DFT results

HSE06 on r²SCAN geometries run on InGaZnO4 (amorphous, low density, 4.75 g/cm³), O atom (bonded to 1 In, 1 Ga and 2 Zn; 2.65 Å from the defect) at an O vacancy (charge 0; the missing O was bonded to 2 In, 1 Ga and 1 Zn; nearest metals Ga at 2.0 Å, Zn at 2.5 Å, In at 2.6 Å, In at 2.9 Å and Zn at 3.3 Å) (remark: such values missed their lab check; a learned potential made the glass) finished: electric quadrupole coupling constant C_Q of the O-17 nucleus = -2.55 MHz